First-principles data

Cu2AuVSe4 (space group P-42c) | AMSET without the carriers' screening of phonons (r2SCAN's bands fitted to HSE06's, with spin-orbit coupling) | μ_p from AMSET at 600 K and 10¹⁹ holes/cm³ 41 cm²/(V s)